Simulation summary

When tetragonal La5Y3O8H8 [P-4m2, tetragonal] is calculated with vdW-DF-cx (remark: doubtful: it includes the strain energy of another functional's geometry), the energy of mixing ΔE_mix (reference states: LaOH and YOH, both in space group P4/nmm) is 19.77 meV atom⁻¹. We ran r²SCAN+rVV10 on tetragonal LaY7O8H8 [P4mm, tetragonal] (remark: doubtful: it includes the strain energy of another functional's geometry) and found that its energy of mixing ΔE_mix (reference states: LaOH and YOH, both in space group P4/nmm) is 10.73 meV atom⁻¹.